the gas-phase dissociative electron attachment e⁻ + TaEtCl → TaEt + Cl⁻
functional: CCSD(T)//ωB97X-D3(BJ)
remark: not checked against measurements; a ground state's spin is unsure; spin-contaminated
thermochemical threshold at 0 K: 1.62 eV

gas-phase ion-pair formation e⁻ + Pt(acac)2 → Pt(acac)⁺ + acac⁻ + e⁻, acac: acetylacetonato
functional: PBE0-D3(BJ)//ωB97X-D3(BJ)
remark: not checked against measurements
thermochemical threshold at 0 K: 9.08 eV

ion-pair production in the gas phase (e + OsO<sub>4</sub> → OsO<sub>3</sub>⁺ + O⁻ + e)
functional: B2GP-PLYP-D3(BJ)//ωB97X-D3(BJ)
remark: not checked against measurements; spin-contaminated
thermochemical threshold at 0 K: 14.81 eV

gas-phase dissociative electron attachment e⁻ + AuMe(CO) → Au(CO) + CH3⁻
functional: CCSD(T)//ωB97X-D3(BJ)
remark: not checked against measurements
thermochemical threshold at 0 K: 3.43 eV

gas-phase dissociative electron attachment e⁻ + RuMeF2 → RuF2 + CH3⁻
functional: ωB97M-V//ωB97X-D3(BJ)
remark: not checked against measurements
thermochemical threshold at 0 K: 1.92 eV

the gas-phase dissociative ionization e⁻ + SbF2 → SbF⁺ + F + 2 e⁻
functional: r2SCAN-D4//ωB97X-D3(BJ)
remark: not checked against measurements
thermochemical threshold at 0 K: 13.27 eV

gas-phase dissociative electron attachment e⁻ + SiMe3(acac) → SiMe3⁻ + acac, acac: acetylacetonato
functional: PBE0-D3(BJ)//ωB97X-D3(BJ)
remark: not checked against measurements
thermochemical threshold at 0 K: 3.30 eV

gas-phase dissociative electron attachment e⁻ + RuCpEt(CO) → RuEt(CO) + Cp⁻
functional: PBE0-D3(BJ)//ωB97X-D3(BJ)
remark: not checked against measurements
thermochemical threshold at 0 K: 2.28 eV

electron-impact cracking of AlCl3(C2H4) gas to AlCl3⁺ + C2H4 + 2e⁻
functional: r2SCAN-D4//ωB97X-D3(BJ)
remark: not checked against measurements
thermochemical threshold at 0 K: 11.70 eV

F-atom loss on electron ionization of gaseous IrF(NH<sub>2</sub>) (products: Ir(NH<sub>2</sub>)⁺ + F + 2 e⁻)
functional: B2GP-PLYP-D3(BJ)//ωB97X-D3(BJ)
remark: not checked against measurements; a ground state's spin is unsure; spin-contaminated
thermochemical threshold at 0 K: 12.70 eV

gas-phase dissociative electron attachment e⁻ + AlMe2(OSiH3) → AlMe(OSiH3)⁻ + CH3
functional: CCSD(T)//ωB97X-D3(BJ)
remark: not checked against measurements
thermochemical threshold at 0 K: 2.20 eV

the gas-phase dissociative ionization e⁻ + GaCl2(NEt2) → GaCl(NEt2)⁺ + Cl + 2 e⁻
functional: r2SCAN-D4//ωB97X-D3(BJ)
remark: not checked against measurements
thermochemical threshold at 0 K: 11.02 eV

the gas-phase ion-pair formation e⁻ + Al(dmae) → Al⁺ + dmae⁻ + e⁻, dmae: 2-dimethylaminoethoxo
functional: CCSD(T)//ωB97X-D3(BJ)
remark: not checked against measurements
thermochemical threshold at 0 K: 9.52 eV

ion-pair production in the gas phase (e + InHBr → InBr⁺ + H⁻ + e)
functional: B2GP-PLYP-D3(BJ)//ωB97X-D3(BJ)
remark: not checked against measurements
thermochemical threshold at 0 K: 9.38 eV

H⁺ fragment ion production via e⁻ + CH<sub>2</sub>Cl<sub>2</sub> → CHCl<sub>2</sub> + H⁺ + 2e⁻ in the gas phase
functional: r2SCAN-D4//ωB97X-D3(BJ)
thermochemical threshold at 0 K: 17.41 eV

dissociative electron attachment to gas-phase MoCl<sub>4</sub> yielding MoCl<sub>3</sub>⁻ + Cl
functional: ωB97M-V//ωB97X-D3(BJ)
remark: not checked against measurements
thermochemical threshold at 0 K: 0.78 eV

the gas-phase dissociative ionization e⁻ + W(CO)3(NH3) → W(CO)3⁺ + NH3 + 2 e⁻
functional: PBE0-D3(BJ)//ωB97X-D3(BJ)
remark: not checked against measurements
thermochemical threshold at 0 K: 9.72 eV

ion-pair production in the gas phase (e + GeCl(NH<sub>2</sub>)<sub>2</sub> → Ge(NH<sub>2</sub>)<sub>2</sub>⁺ + Cl⁻ + e)
functional: PBE0-D3(BJ)//ωB97X-D3(BJ)
remark: not checked against measurements
thermochemical threshold at 0 K: 7.16 eV

dissociative electron attachment to gas-phase WH<sub>2</sub>Cl<sub>2</sub> yielding WH<sub>2</sub>Cl⁻ + Cl
functional: PBE0-D3(BJ)//ωB97X-D3(BJ)
remark: not checked against measurements
thermochemical threshold at 0 K: 2.89 eV

gas-phase ion-pair formation e⁻ + GaH(OMe)2 → Ga(OMe)2⁺ + H⁻ + e⁻
functional: B2GP-PLYP-D3(BJ)//ωB97X-D3(BJ)
remark: not checked against measurements
thermochemical threshold at 0 K: 10.13 eV

electron-impact ion-pair formation from gas-phase In(OH) giving In⁺ + OH⁻
functional: PBE0-D3(BJ)//ωB97X-D3(BJ)
remark: not checked against measurements
thermochemical threshold at 0 K: 8.12 eV

gas-phase dissociative ionization e⁻ + MeCHO → CH2CHO + H⁺ + 2 e⁻, parent molecule: acetaldehyde
functional: ωB97M-V//ωB97X-D3(BJ)
thermochemical threshold at 0 K: 17.48 eV

the gas-phase dissociative electron attachment e⁻ + SiOCl → SiO⁻ + Cl
functional: CCSD(T)//ωB97X-D3(BJ)
remark: not checked against measurements
thermochemical threshold at 0 K: 1.68 eV

the gas-phase dissociative ionization e⁻ + ZnH(NEt2) → Zn(NEt2) + H⁺ + 2 e⁻
functional: CCSD(T)//ωB97X-D3(BJ)
remark: not checked against measurements
thermochemical threshold at 0 K: 17.14 eV

the gas-phase dissociative electron attachment e⁻ + SeH(NHMe) → SeH⁻ + NHMe
functional: PBE0-D3(BJ)//ωB97X-D3(BJ)
remark: not checked against measurements
thermochemical threshold at 0 K: 0.06 eV

gas-phase dissociative electron attachment e⁻ + ZnEt(NEt2) → Zn(NEt2)⁻ + C2H5
functional: PBE0-D3(BJ)//ωB97X-D3(BJ)
remark: not checked against measurements
thermochemical threshold at 0 K: 1.64 eV

Br⁺ fragment ion production via e⁻ + SnBr<sub>4</sub> → SnBr<sub>3</sub> + Br⁺ + 2e⁻ in the gas phase
functional: PBE0-D3(BJ)//ωB97X-D3(BJ)
remark: not checked against measurements
thermochemical threshold at 0 K: 14.66 eV

the gas-phase ion-pair formation e⁻ + AlH2Ph → AlH2⁺ + Ph⁻ + e⁻
functional: CCSD(T)//ωB97X-D3(BJ)
remark: not checked against measurements
thermochemical threshold at 0 K: 9.99 eV

gas-phase ion-pair formation e⁻ + GeMeF → GeF⁺ + CH3⁻ + e⁻
functional: CCSD(T)//ωB97X-D3(BJ)
remark: not checked against measurements
thermochemical threshold at 0 K: 10.23 eV

F⁺ fragment ion production via e⁻ + TaOF<sub>2</sub> → TaOF + F⁺ + 2e⁻ in the gas phase
functional: r2SCAN-D4//ωB97X-D3(BJ)
remark: not checked against measurements
thermochemical threshold at 0 K: 24.34 eV

SiF<sub>3</sub> + I⁻ channel of DEA to gaseous SiF<sub>3</sub>I
functional: ωB97M-V//ωB97X-D3(BJ)
remark: not checked against measurements
thermochemical threshold at 0 K: 0.46 eV

the gas-phase ion-pair formation e⁻ + HfFCl2 → HfCl2⁺ + F⁻ + e⁻
functional: B2GP-PLYP-D3(BJ)//ωB97X-D3(BJ)
remark: not checked against measurements
thermochemical threshold at 0 K: 10.91 eV